F6HfTa (Fm-3m)
functional: TPSS
remark: doubtful: a missing or small moment may come from starting with too little spin, or none
calculated energy gap: 0.00 eV

Cs2InH4F (P4/mmm)
functional: r2SCAN
calculated energy gap: 1.49 eV

RbCrS2O8 (P-3), on the lattice of KCrS2O8
functional: PBEsol
calculated energy gap: 2.04 eV

Fe2Mn (C2/m), uniaxial strain ∥ [010]: -1.5%
functional: HSE06
calculated energy gap: 0.00 eV

ordered In0.5Ga0.5BAs2 (P1), biaxially strained by +1.5% in the (001) plane
functional: r2SCAN50
calculated energy gap: 2.78 eV

Ag2Al (Cmcm)
functional: HSE06
calculated energy gap: 0.00 eV

Al4CuNb5 (P4/mmm)
functional: r2SCAN
calculated energy gap: 0.00 eV

C12H16HgN2S8 (C2/m)
functional: HSE06+D3(BJ)
calculated energy gap: 2.25 eV

GeNiTi (P4/nmm)
functional: MS-PBEl
calculated energy gap: 0.00 eV

Ge2O7Y2 (P43212)
functional: DSH
calculated energy gap: 7.53 eV

MgIn2S4 (P63mc), -0.5% uniaxial strain along [1-100]
functional: HSE06@PBE
calculated energy gap: 1.50 eV

PdCo3Ni3 (R3m)
functional: BEEF-vdW
calculated energy gap: 0.00 eV

ordered TiNi2Al0.5Ga0.5 (P4/mmm)
functional: HSEsol
remark: doubtful: it relaxed to a cell whose proportions differ from the given one's by over 8%
calculated energy gap: 0.00 eV

CdCu2S3SiTe (Cm)
functional: r2SCAN
calculated energy gap: 1.02 eV

In2NTi6 (P-3m1)
functional: optB88-vdW
calculated energy gap: 0.00 eV

BrCdCl2Rb (P4/mmm), lattice parameters set to CsCdCl2Br values
functional: r2SCAN+SOC
calculated energy gap: 1.91 eV

ordered Ba0.5Sr0.5Ca2PBi (I4mm)
functional: HSEsol
calculated energy gap: 1.54 eV

C4H5ClN2O4 (P21/c), 1.5 GPa
functional: optB86b-vdW
calculated energy gap: 3.04 eV

C10H7Sb3 (P-1)
functional: LDA
calculated energy gap: 1.01 eV

Co5Mn2Ni3 (Amm2)
functional: PBEsol
calculated energy gap: 0.00 eV

ordered Ba0.5Ca0.5Mn2As2 (Pm), biaxially strained by +1% in the (001) plane
functional: PBEsol
calculated energy gap: 0.00 eV

Ti2W7 (P-3m1), uniaxial strain ∥ [1-100]: +3.6%
functional: PBEsol
calculated energy gap: 0.00 eV

BCSi2Ti6 (C2/m), biaxially strained by -1% in the (001) plane
functional: PBEsol+DMFT
calculated energy gap: 0.00 eV

C10H8Br2F2Sb2Ni (P-1), lattice parameters set to C10H8Br2F2Sb2Pt values
functional: HSE06
remark: doubtful
calculated energy gap: 0.93 eV